Computed values

1. Sr3Ir2CrO9 (Cmcm): PBE+U largest spin moment on one atom 2.830 μB
2. CaPb3 (Pm-3m): DFT-PBEsol (remark: doubtful) density of states within about 0.2 eV of the Fermi level 0.493 states/eV per atom, mean Fermi velocity 4.934 10⁵ m/s
3. LiNbRuSi (F-43m): DFT-r2SCAN elastic constant C44 129.8 GPa, Poisson's ratio (Hill average) 0.285, longitudinal speed of sound in a polycrystal 6.751 km/s, transverse speed of sound in a polycrystal 3.699 km/s, elastic Debye temperature 513.7 K
4. Na3VSSe3 (R3m): DFT-PBEsol shear modulus (Hill average) 3.02 GPa, Young's modulus (Hill average) 8.08 GPa, elastic constant C11 11.80 GPa, elastic constant C12 4.97 GPa, elastic constant C13 7.80 GPa